[DFT-r2SCAN] YDyO3 [Ia-3, No. 206], random-alloy phase: average Y–O bond length = 2.28 angstrom, average Dy–O bond length = 2.28 angstrom
[DFT-r2SCAN] Ti5Ge1.5Si1.5 [P63/mcm], random alloy: average Ti–Ge bond length = 2.68 angstrom, average Ti–Si bond length = 2.65 angstrom, average NN distance d(Ge–Ge) = 3.08 angstrom, average Ge–Si bond length = 3.06 angstrom, average NN distance d(Si–Si) = 3.03 angstrom
[DFT-r2SCAN] YTa0.9Nb0.1O4 [C2/c, No. 15], random-alloy phase: average Nb–O bond length = 1.89 angstrom, average Ta–O bond length = 1.90 angstrom
[DFT-r2SCAN] Bi0.25Lu0.75VO4 [I41/amd, No. 141], random-alloy phase: average Lu–O bond length = 2.33 angstrom, average Bi–O bond length = 2.42 angstrom
[DFT-r2SCAN] Y2.667Gd0.333GaO6 [Cmc21, No. 36], random-alloy phase: average Gd–O bond length = 2.38 angstrom, average Y–O bond length = 2.35 angstrom
[r2SCAN+rVV10] ZnSnAsP [I-42d, No. 122], random-alloy phase: average Zn–As bond length = 2.45 angstrom, average Zn–P bond length = 2.37 angstrom, average Sn–As bond length = 2.60 angstrom, average Sn–P bond length = 2.53 angstrom
[DFT-r2SCAN] ScAs0.25V0.75O4 [I41/amd, No. 141], random-alloy phase: average V–O bond length = 1.70 angstrom, average As–O bond length = 1.68 angstrom
[DFT-r2SCAN] CaBiRu2O7 [Fd-3m], random alloy: average Ca–O bond length = 2.21 angstrom, average Bi–O bond length = 2.24 angstrom
[DFT-r2SCAN] Sr0.5Ca0.5MoO4 [I41/a, No. 88], random-alloy phase: average Ca–O bond length = 2.49 angstrom, average Sr–O bond length = 2.57 angstrom
[r2SCAN+rVV10] Al0.889In0.111As [F-43m, No. 216], random-alloy phase: average In–As bond length = 2.60 angstrom, average Al–As bond length = 2.46 angstrom
[r2SCAN+rVV10] Ga0.375In0.625Se [P63/mmc, No. 194], random-alloy phase: average NN distance d(In–In) = 2.76 angstrom, average In–Ga bond length = 2.62 angstrom, average In–Se bond length = 2.64 angstrom, average NN distance d(Ga–Ga) = 2.48 angstrom, average Ga–Se bond length = 2.47 angstrom
[DFT-r2SCAN] Hf0.75Ag0.25 [P63/mmc, No. 194], random-alloy phase: average NN distance d(Ag–Ag) = 3.06 angstrom, average Ag–Hf bond length = 3.07 angstrom, average NN distance d(Hf–Hf) = 3.11 angstrom